Compound, Symmetry, Case, Method, Remark, Result
Sn₂GaLa₆, P6̄2m, "(101̄0)-oriented surface, t_film = 21.2 Å", r²SCAN, -, average DOS within approximately ±0.2 eV of the Fermi level 1.221 states/eV per atom
GaPd₂Y, Pnma, "(1 0 0)-oriented surface, t_film = 10.9 Å", PBEsol, -, average DOS within approximately ±0.2 eV of the Fermi level 0.620 states/eV per atom
V3Al, Fm-3m, "(110) surface, 4.2 Å film", MS-PBEl, -, average DOS within approximately ±0.2 eV of the Fermi level 0.996 states/eV per atom
RuMoV, P4/nmm, "(1 0 0)-oriented surface, t_film = 4.5 Å", r²SCAN, doubtful, average DOS within approximately ±0.2 eV of the Fermi level 0.960 states/eV per atom; spin polarization ratio near the Fermi energy 20.32 %; largest single-site spin moment (m_max) 1.753 Bohr magnetons
GaIn₈Pt₃, Pm3̄m, "(1 1 1)-oriented surface, t_film = 7.4 Å", r2SCAN+SOC, -, average DOS within approximately ±0.2 eV of the Fermi level 0.389 states/eV per atom
LiNi2Si, Fm-3m, -, optB88-vdW, -, average DOS within approximately ±0.2 eV of the Fermi level 0.562 states/eV per atom; ⟨vF⟩ 5.276 10⁵ m/s
UBN, Cmcm, "(100) surface, 7.1 Å film", PBEsol+SOC, -, average DOS within approximately ±0.2 eV of the Fermi level 1.894 states/eV per atom
Ta₂Hf₃Se₁₀, C2/m, "2D form, thickness of 2 layers", optB88-vdW, -, average DOS within approximately ±0.2 eV of the Fermi level 0.348 states/eV per atom
InZn₃Ag₃, P6₃/m, "(0001)-oriented surface, t_film = 9.3 Å", HSE06, doubtful, average DOS within approximately ±0.2 eV of the Fermi level 0.321 states/eV per atom
Zn₇Ta₆, R3̄m, "(101̄1)-oriented surface, t_film = 12.8 Å", r²SCAN, -, average DOS within approximately ±0.2 eV of the Fermi level 0.659 states/eV per atom
GaNb₄Ge, P4/mcc, "(1 0 1)-oriented surface, t_film = 6.0 Å", HSE06, -, average DOS within approximately ±0.2 eV of the Fermi level 0.542 states/eV per atom
NiFe₄, R3̄m, -, PBEsol, doubtful, average DOS within approximately ±0.2 eV of the Fermi level 1.380 states/eV per atom; spin polarization ratio near the Fermi energy -1.24 %; G_Hill 145.4 GPa; E_Hill 354.4 GPa; C11 458.2 GPa; C12 122.8 GPa
Zn₃Pt₂Rh, P4/mmm, "(1 1 0)-oriented surface, t_film = 10.7 Å", r²SCAN, doubtful, average DOS within approximately ±0.2 eV of the Fermi level 0.378 states/eV per atom
Cu₂YAs₂, P3̄m1, "(112̄0)-oriented surface, t_film = 6.0 Å", LDA, -, average DOS within approximately ±0.2 eV of the Fermi level 0.667 states/eV per atom
Ru₂Y₃Ge₄, C2/m, "(0 1 0)-oriented surface, t_film = 8.6 Å", vdW-DF, -, average DOS within approximately ±0.2 eV of the Fermi level 0.678 states/eV per atom
CuNi₂Co, P4/mmm, "(1 1 0)-oriented surface, t_film = 7.0 Å", PBEsol, -, average DOS within approximately ±0.2 eV of the Fermi level 1.050 states/eV per atom; spin polarization ratio near the Fermi energy -63.96 %; largest single-site spin moment (m_max) 1.910 Bohr magnetons
Pd₆Pt₂V, Fmmm, "(1 0 0)-oriented surface, t_film = 7.7 Å", HSE06, -, average DOS within approximately ±0.2 eV of the Fermi level 0.667 states/eV per atom
NiPt₂Ru₃, P3m1, -, PBEsol, -, average DOS within approximately ±0.2 eV of the Fermi level 1.256 states/eV per atom; G_Hill 113.2 GPa; E_Hill 301.6 GPa; C11 482.2 GPa; C12 218.0 GPa; C13 204.3 GPa
InAg₃Au, R3m, "(112̄0)-oriented surface, t_film = 8.9 Å", r²SCAN, -, average DOS within approximately ±0.2 eV of the Fermi level 0.370 states/eV per atom
RuRh2Co2Al5, Cm, "(010) surface, 8.2 Å film", optB86b-vdW, -, average DOS within approximately ±0.2 eV of the Fermi level 0.642 states/eV per atom
WTaGe₂Si₂, P4/mmm, "(1 1 0)-oriented surface, t_film = 4.6 Å", HSE06, -, average DOS within approximately ±0.2 eV of the Fermi level 0.447 states/eV per atom
Zr4NbPd3, -, "(110) film, about 7 Å thick, with Pt for the outermost Pd", r²SCAN, -, average DOS within approximately ±0.2 eV of the Fermi level 1.306 states/eV per atom
TaZn3, P63/mmc, "(0001) surface, 6.7 Å film", HSE06, -, average DOS within approximately ±0.2 eV of the Fermi level 0.699 states/eV per atom
Al₅Co, P3̄m1, "(101̄0)-oriented surface, t_film = 4.9 Å", PBEsol, -, average DOS within approximately ±0.2 eV of the Fermi level 0.582 states/eV per atom; largest single-site spin moment (m_max) 0.465 Bohr magnetons